Simulation summary

According to HSE, an O vacancy near the interface of nitrided SiO2 on the polar faces of 4H-SiC (3.9 Å into the amorphous SiO2 from interface 1, the Si face, (0001), of 4H-SiC against nitrided SiO2, at a site bonded to 2 Si) (remark: one site in one model; one charge is only metastable; this method missed its lab check) has a vertical charge transition level (charge -1 to 0) above the valence-band maximum of 4H-SiC of 2.32 eV, a Franck-Condon relaxation energy in charge state 0 after the vertical transition from -1 of 1.10 eV and a configuration coordinate displacement ΔQ for the 0/-1 transition of 3.6 amu^½ Å.